Computed values

r²SCAN+rVV10 run on hydrogen-covered Si(001) (2×1 reconstruction, lateral strain −3.0%), neutral Sn atom on Si's site, cell area 2.22 nm² finished: mean length of the Sn atom's bonds to the host (in the top atomic layer) = 2.56 Å, mean length of the Sn atom's bonds to the host (in the second atomic layer) = 2.54 Å, mean length of the Sn atom's bonds to the host (in the third atomic layer (between the dimer rows)) = 2.52 Å, mean length of the Sn atom's bonds to the host (in the third atomic layer (under a dimer row)) = 2.52 Å, mean length of the Sn atom's bonds to the host (in the fourth atomic layer (between the dimer rows)) = 2.52 Å, mean length of the Sn atom's bonds to the host (in the fourth atomic layer (under a dimer row)) = 2.49 Å